Simulation summary

a mean-field microkinetic model on rev-vdW-DF2 (worse than guessing on published processes) gives thermal ALD of NiSi on Ni/Si-terminated NiSi(111) from Ni(dmap)2, then SiH3CH3 (doses: 10 Pa for 2 s then 100 Pa for 10 s, with 5 s purges, dmap: 1-dimethylamino-2-propoxide) (remark: this model missed its lab check; the precursor already loosens a ligand as it lands; the model has no sink for the precursor's carbon, so any that stays limits growth; saturation is unsure, as dense layers rebuild the surface; no growth of NiSi, with solid C favoured; that may be false, as this functional puts deposition too far uphill; not yet steady) a net Ni growth per cycle (200 °C) of 0.00 atoms/nm², a net Si growth per cycle (200 °C) of 0.00 atoms/nm², a net Ni growth per cycle (300 °C) of 0.080 atoms/nm² and a net Si growth per cycle (300 °C) of 0.093 atoms/nm². a mean-field microkinetic model on optB88-vdW//rev-vdW-DF2 (worse than guessing on published processes) gives thermal ALD of Ni2Si on Ni-terminated δ-Ni2Si(100) (axes b < a < c) from Ni(Me-amd)2, then SiH2Cl2 (doses: 10 Pa for 2 s then 100 Pa for 10 s, with 5 s purges, Me-amd: N,N'-dimethylacetamidinate) (remark: this model missed its lab check; growth from the precursor alone may be false; the precursor already loosens a ligand as it lands; the model has no sink for the precursor's carbon, so any that stays limits growth; some by-products' volatility is assumed; unlimited, CVD-like growth from an endless supply of gas, off the film's composition, with solid C favoured) a net Ni growth per cycle (400 °C) of 130000 atoms/nm² and a net Si growth per cycle (400 °C) of 140000 atoms/nm².